We ran rev-vdW-DF2 on SiH3SiHSiH3* → SiH3SiH* + SiH3* on Ni/Si-terminated NiSi(111) (remark: an earlier saddle may be higher) and found that its Si–Si separation in the transition state of the bond undergoing scission is 3.07 angstrom, its absolute value of the transition-state imaginary frequency, frozen slab is 36 1/cm, its Bader charge on the adsorbate in the transition state (net) is 0.27 e and its ZPE difference between transition state and initial state is -0.04 eV.